Computed values

With PBEsol, we obtain for Al1 Fe6 Ge1 (space group P4/mmm) a compression modulus of 200 GPa.
With PBEsol, we obtain for HgTl2PbBr4 (space group C2/m) an effective mass of electrons of 0.30 m_0.
Calculations on Au5 Ti1 (space group Cmmm) (at 15 GPa) with LDA yield a magnetic moment per atom of 0.05 μB/atom.
With LDA, we obtain for Ga1 Ni1 Ta1 (space group I4mm) an electronic density of states near the Fermi level (within about 0.2 eV) of 0.505 states/eV per atom and a Fermi-surface average of vF of 4.831 10⁵ m/s.